Within BEEF-vdW, a neutral Pd-site vacancy (site 4 of 4) in TaPd₉Ga₂ (space group P4/mmm) (48-atom simulation cell) (remark: doubtful: the cells may differ in a second way, such as a distortion that only some of them made, so their differences needn't come from the stated change) is found to have an electronic density of states near the Fermi level (within about 0.4 eV) of 0.385 states/eV per atom.
Within HSE06, the (100) surface of In2GaP2As (space group I-4m2) (4.1 Å film) is found to have a theoretical minimum vertical band gap of 1.961 eV.
Within PBEsol+D3(BJ), the (010) surface of Ge3Se4 (space group C2/m) (7.4 Å film) is found to have an ionization potential of 5.20 eV.
Within N12, the RbTl₂F₇(100) surface (space group Cmmm) (film thickness 13.8 Å) (remark: doubtful: it includes the strain energy of another functional's geometry) is found to have a surface energy of 0.20 J m⁻².
the CmCl₃(0001) surface (space group P6₃/m) (film thickness 8.2 Å) was studied in HSE06, where its electron affinity χ equals 2.29 eV.
the LaAg₂Si₂(100) surface (space group I4/mmm) (film thickness 4.3 Å) was studied in PBEsol, where its surface energy equals 1.39 J m⁻².
CsAgZrF₆ (space group P312) was studied in r²SCAN, where its length of lattice vector a equals 6.153 Å.
Cs₂Ti₂TeSe₃ (space group P1) was studied in HSE06, where its bulk elastic modulus equals 12 GPa.
Within HSE06, the CaRhPtGa₂(100) surface (space group P4/nmm) (film thickness 6.4 Å) (remark: doubtful) is found to have an electronic density of states near the Fermi level (within about 0.2 eV) of 0.233 states/eV per atom.
Within r²SCAN, the CrB-type TiB(100) surface (film thickness 4.9 Å) is found to have a surface energy of 3.46 J m⁻².
KLiCu₂Br₄ (space group I222) was studied in HSE06, where its theoretical largest spacing between adjacent energy levels near the Fermi level equals 3.372 eV and its theoretical occupied-unoccupied gap equals 3.372 eV.
The (10-10) surface of Sc3Pt4In (space group R-3m) (6.6 Å film) was studied in PET-OMat-S (machine-learned potential), where its surface energy equals 1.19 J m⁻².